r2SCAN meta-GGA gives Ag2CrO2 [P-3m1] a maximum on-site magnetic moment of 2.30 μ_B, a net magnetization of 0.49 T, an unsigned degree of spin polarisation at EF of 84 % and an energy gain of the FM state over the most stable alternative spin configuration of 5 meV per magnetic atom.
r2SCAN meta-GGA predicts that tetragonal Sn2La4O [I4/mmm] has a maximum on-site magnetic moment of 0.19 μ_B, a net magnetization of 0.09 T and an unsigned degree of spin polarisation at EF of 47 %.
r2SCAN meta-GGA gives tetragonal Ru4MnSr10O20 [I4/mmm] (remark: the magnetic order is undecided) a maximum on-site magnetic moment of 2.70 μ_B, a net magnetization of 0.00 T, an unsigned degree of spin polarisation at EF of 0.00 % and an energy gain of the FM state over the most stable alternative spin configuration of -1 meV per magnetic atom.
r2SCAN meta-GGA gives Sc2HfN2 [R-3m] a maximum on-site magnetic moment of 0.14 μ_B, a net magnetization of 0.00 T, an unsigned degree of spin polarisation at EF of 0.00 % and an energy gain of the FM state over the most stable alternative spin configuration of -25 meV per magnetic atom.
r2SCAN meta-GGA predicts that cubic Co7Fe [Fm-3m] has a maximum on-site magnetic moment of 2.93 μ_B, a net magnetization of 2.07 T, an unsigned degree of spin polarisation at EF of 59 % and an energy gain of the FM state over the most stable alternative spin configuration of 184 meV per magnetic atom.
r2SCAN+rVV10 gives rhombohedral Sn4Ti6Ho [R-3m] (remark: 4f moments left out) a maximum on-site magnetic moment of 0.85 μ_B, a net magnetization of 0.34 T, an unsigned degree of spin polarisation at EF of 44 % and an energy gain of the FM state over the most stable alternative spin configuration of 4 meV per magnetic atom.
r2SCAN meta-GGA predicts that tetragonal VZr5Sb2 [I4/mcm] has a maximum on-site magnetic moment of 1.00 μ_B, a net magnetization of 0.00 T, an unsigned degree of spin polarisation at EF of 0.00 % and an energy gain of the FM state over the most stable alternative spin configuration of -8 meV per magnetic atom.
r2SCAN meta-GGA gives orthorhombic Hf4UN6 [Cmcm] a maximum on-site magnetic moment of 1.79 μ_B, a net magnetization of 0.00 T, an unsigned degree of spin polarisation at EF of 0.00 % and an energy gain of the FM state over the most stable alternative spin configuration of -26 meV per magnetic atom.
r2SCAN meta-GGA predicts that tetragonal Pt3Ni5 [P4/mmm] (remark: the magnetic order is undecided) has a maximum on-site magnetic moment of 0.96 μ_B, a net magnetization of 0.58 T, an unsigned degree of spin polarisation at EF of 66 % and an energy gain of the FM state over the most stable alternative spin configuration of 4 meV per magnetic atom.
r2SCAN meta-GGA predicts that monoclinic IrLa4O7 [C2/m] (remark: the magnetic order is undecided) has a maximum on-site magnetic moment of 0.17 μ_B, a net magnetization of 0.02 T, an unsigned degree of spin polarisation at EF of 26 % and an energy gain of the FM state over the most stable alternative spin configuration of 0.0 meV per magnetic atom.
r2SCAN+U predicts that triclinic V6CuO15 [P1] (remark: the magnetic order is undecided) has a maximum on-site magnetic moment of 0.62 μ_B, a net magnetization of 0.04 T and an unsigned degree of spin polarisation at EF of 100 %.
r2SCAN meta-GGA predicts that La2CoIrO6 [P21/c] has a maximum on-site magnetic moment of 2.61 μ_B, an unsigned degree of spin polarisation at EF of 100 % and an energy gain of the FM state over the most stable alternative spin configuration of 6 meV per magnetic atom.